Simulation summary

Compound, Space group, Case, Theory, Remark, Result
wurtzite aluminum nitride, -, "vacancy-yttrium pair (v_Al–Y_Al), charge -1, spin 1, about Cs symmetry, nucleus: Al with 4 N at 1.86 to 1.89 Å, 1.86 Å from the atom with the most spin, mean of 2 alike", r2SCAN on HSE06 geometries, -, quadrupole coupling constant C_Q(²⁷Al) 3.25 MHz; spin-up minus spin-down electron count in the atom's Voronoi cell -0.005 electrons
α-aluminium oxide, -, "calcium-carbon pair (Ca_Al–C_O), charge 0, spin 1/2, about C1 symmetry, nucleus: Al with 6 O at 1.84 to 2.02 Å, 2.56 Å from the atom with the most spin", HSE06, this charge is never the stable one, quadrupole coupling constant C_Q(²⁷Al) 1.99 MHz; η_EFG 0.48; spin-up minus spin-down electron count in the atom's Voronoi cell 0.005 electrons; atomic s spin population ρ_s (PAW sphere) 0.002 electrons; net p-electron spin within the atom's projector augmented-wave sphere 0.001 electrons; d-orbital spin population in the atom's PAW sphere 0.001 electrons
HZO, "Pc, no. 7", "tungsten-aluminum pair (W_Hf–Al_Zr), polar orthorhombic phase, Hf and Zr in alternate (001) planes, charge -3, spin 1, about C1 symmetry, nucleus: Al with 6 O at 1.83 to 2.09 Å, part of the defect, 3.66 Å from the atom with the most spin", DD-PBE0 on HSE06 geometries, -, quadrupole coupling constant C_Q(²⁷Al) -6.49 MHz; spin-up minus spin-down electron count in the atom's Voronoi cell 0.008 electrons
baddeleyite-type hafnium dioxide, -, "copper-aluminum pair (Cuᵢ–Al_Hf), charge -1, spin 1/2, about C1 symmetry, nucleus: Al with 5 O at 1.84 to 2.00 Å and 1 Cu at 2.53 Å, part of the defect, 2.53 Å from the atom with the most spin", DD-PBE0 on HSE06 geometries, this charge is never the stable one, quadrupole coupling constant C_Q(²⁷Al) 6.79 MHz; spin-up minus spin-down electron count in the atom's Voronoi cell 0.000 electrons
β-gallia, -, "lithium-aluminum pair (Li_Ga–Al_Ga), charge +1, spin 3/2, on the Ga site with 4 O at a mean 1.84 Å and the Ga site with 6 O at a mean 2.00 Å, about C1 symmetry, nucleus: Al with 6 O at 1.87 to 2.02 Å, part of the defect, 1.94 Å from the atom with the most spin", HSE06, "the ground state is unsure; the sign means little, as η is near 1", quadrupole coupling constant C_Q(²⁷Al) 3.23 MHz; η_EFG 0.94
α-quartz silicon dioxide, "P3₂21, no. 154", "tin-aluminum pair (Sn_Si–Al_Si), charge 0, spin 1/2, about C1 symmetry, nucleus: Al with 4 O at 1.69 to 1.82 Å, part of the defect, 1.82 Å from the atom with the most spin", HSE06, "HSE06, which gave the structure, may spread the hole too far", quadrupole coupling constant C_Q(²⁷Al) 15.8 MHz; η_EFG 0.47; spin-up minus spin-down electron count in the atom's Voronoi cell -0.013 electrons; atomic s spin population ρ_s (PAW sphere) -0.003 electrons; net p-electron spin within the atom's projector augmented-wave sphere -0.007 electrons; d-orbital spin population in the atom's PAW sphere -0.004 electrons